DFT results

According to r²SCAN, Rh3IrAl4 in Pmmm has an elastic constant (C44) of 99.1 GPa, an elastic constant (C55) of 127 GPa and an elastic constant (C66) of 127 GPa.
According to r²SCAN, Zr2Cu2In in P42/mnm has a nearest neighbours (Cu–Cu) of 2.51 Å, a nearest neighbours (Zr–Cu) of 2.69 Å and a nearest neighbours (Cu–In) of 2.88 Å.
At the r²SCAN level, Ni8N in Fm-3m shows a volume of 10.1 Å³/atom.
According to r2SCAN+rVV10, TlNpBr6 in C2/m has a mean electron mass of 10.00 m_e.
According to r²SCAN, Zn5Pt4La2 in Fmmm, no. 69 has an energy of formation of -0.81 eV/atom.
At the r²SCAN level, GaNi2Ge3 in C2221, no. 20 shows an electrons per atom (filled shells, Ge 4s) of 1.4, a band centre from the Fermi level (filled shells, Ge 4s) of -8.91 eV, an electrons per atom (filled shells, Ge 4p) of 2.7 and a band centre from the Fermi level (filled shells, Ge 4p) of -4.33 eV.
According to r²SCAN, BeCaKF5 in C2/c, no. 15 has an energy of formation of -3.65 eV/atom.
According to HSE06, CuCsO2 in Cmcm, no. 63 has a computed band gap of 3.02 eV.
At the r²SCAN level, AgHf2Sc2 in I4/mmm, no. 139 shows a sizes of spin moments (with spin-orbit coupling, Sc) of 0.20 μB, a sizes of spin moments (with spin-orbit coupling, Hf) of 0.15 μB and a net spin moment (with spin-orbit coupling) of 1.19 μB per formula unit.
According to r²SCAN, AgY4Se2S in P2/m, no. 10 has a nearest neighbours (Y–S) of 2.82 Å, a nearest neighbours (Ag–Y) of 2.87 Å and a nearest neighbours (Y–Se) of 2.88 Å.
According to r²SCAN, SnAl5Sr3Ba2 in P-6m2, no. 187 has a bulk modulus of 36 GPa.
At the r²SCAN level, Ga2Sc6CO in Fm-3m, no. 225 shows an interband ε2 (0.5 eV) of 0.11, an interband ε2 (0.75 eV) of 0.60, an interband ε2 (1 eV) of 4.4, an interband ε2 (1.25 eV) of 17, an interband ε2 (1.5 eV) of 21 and an interband ε2 (2 eV) of 24.
At the r²SCAN level, Gd2AuAl6Si4 in R-3m shows a sizes of spin moments (with spin-orbit coupling, Gd) of 7.05 μB and a net spin moment (with spin-orbit coupling) of 14.29 μB per formula unit.
At the r²SCAN level, PtCa4N in C2/c, no. 15 shows an interband ε2 (3 eV) of 5.3 and an interband ε2 (5 eV) of 4.5.
At the r²SCAN level, MoSc2BiO8 in Cmmm, no. 65 shows a unscreened plasma energy of free electrons of 2.76 eV, a least unscreened plasma energy over polarisations of 0.12 eV, a lowest plasmon of 1.43 eV, an interband onset of 1.73 eV, a width of clear window above plasmon of 0.30 eV and a sunlight absorbed by an opaque piece of 73 %.
According to r²SCAN, HfZr3Rh4 in P4/mmm has a nearest neighbours (Hf–Rh) of 2.79 Å and a nearest neighbours (Zr–Rh) of 2.83 Å.
According to HSE06, CaCr2P4O14 in P1, no. 1 has a computed band gap of 4.42 eV.
According to r2SCAN+U+rVV10, Fe2CsCl6 in C2, no. 5 has a largest spin moment within a sphere of 3.87 μB and a best other order less best altermagnet of -0.4 meV per magnetic atom.
According to HSE06, SnCeBr6 in C2/m, no. 12 has a computed band gap of 1.24 eV.
At the r²SCAN level, GaPdMg2 in P63/mmc, no. 194 shows a plasma frequency of 5.82 eV, a rms Fermi velocity of 8.95 ×10⁵ m/s, a resistivity times mean free path of 13.8 ×10⁻¹⁶ Ω m², a lowest plasma frequency of 3.38 eV, a highest plasma frequency of 6.71 eV and a resistivity times mean free path along best axis of 10.9 ×10⁻¹⁶ Ω m².
According to r²SCAN, BiAu2Ca3 in P-3m1, no. 164 has a width of hyperbolic range of 0.00 eV and a mean interband ε2 from 800 to 2500 nm of 29.
At the r²SCAN level, InFeSc4 in C2/c, no. 15 shows an energy of formation of -0.20 eV/atom.
According to r²SCAN, Au2Ag3Sr3 in Cmcm, no. 63 has a states at the Fermi level of 0.37 per eV per atom.
According to r2SCAN+rVV10, Sn3Se4 in C2/m has an elastic constant (C46) of 8.9 GPa.
At the r²SCAN level, Zn3Pd2Mg4 in P-3m1, no. 164 shows a unscreened plasma energy of free electrons of 7.18 eV, a least unscreened plasma energy over polarisations of 6.37 eV, a lowest plasmon of 12.07 eV, a plasmonic quality −ε1/ε2 at 633 nm of 0.23, a sunlight absorbed by an opaque piece of 25 % and a daylight through a 10 nm film of 17 %.
At the r²SCAN level, defect chalcopyrite Ga2MnS4 shows an electrons per atom (filled shells, Mn 3d) of 5.3, a band centre from the valence band top (filled shells, Mn 3d) of -2.31 eV, an electrons per atom (filled shells, Ga 4s) of 1.0, a band centre from the valence band top (filled shells, Ga 4s) of -7.70 eV, an electrons per atom (filled shells, Ga 4p) of 1.7 and an electrons per atom (filled shells, S 3p) of 4.7.
According to r²SCAN, Al3IrSc4 in Pmmm, no. 47 has a shear modulus of 51.4 GPa, a Young's modulus of 131 GPa, a Poisson ratio of 0.28, a density of 5.10 g/cm³, a hydrostatic bulk modulus of 97.7 GPa and a universal anisotropy index of 4.3.
According to r²SCAN, Pu4ZrO10 in R-3m has a nearest neighbours (Zr–O) of 2.17 Å and a nearest neighbours (Pu–O) of 2.31 Å.
At the r²SCAN level, La4Pd2N in C2/m shows an elastic constant (C11) of 84.0 GPa, an elastic constant (C12) of 47.8 GPa, an elastic constant (C13) of 46.8 GPa, an elastic constant (C22) of 87.6 GPa, an elastic constant (C23) of 49.1 GPa and an elastic constant (C33) of 107 GPa.
According to r2SCAN+rVV10, TlK2Te2 in Ibam, no. 72 has a plasma frequency of 1.20 eV, a rms Fermi velocity of 2.51 ×10⁵ m/s, a resistivity times mean free path of 95.1 ×10⁻¹⁶ Ω m², a lowest plasma frequency of 0.63 eV, a highest plasma frequency of 1.87 eV and a resistivity times mean free path along best axis of 42.7 ×10⁻¹⁶ Ω m².
At the r2SCAN+U+rVV10 shifted to the HSE06 gap level, PdMn2Tl3Cl9 in P-3m1, no. 164 shows a computed onset above band gap of 0.13 eV, an onset of direct absorption at 10 per μm of 2.85 eV, a direct absorption at 589 nm of 0.00 per μm and an efficiency of an ideal solar cell 0.5 μm thick by direct absorption of 13.9 %.
At the r²SCAN level, Ga2LaCa3 in Pmc21, no. 26 (remark: metallic, and in good metals electrons carry most of the heat) shows a bulk over shear modulus of 1.99, a longitudinal sound speed of 3.86 km/s, a transverse sound speed of 2.12 km/s, a mean sound speed of 2.36 km/s, a Debye temperature of 227 K and a minimum lattice thermal conductivity of 0.47 W/(m K).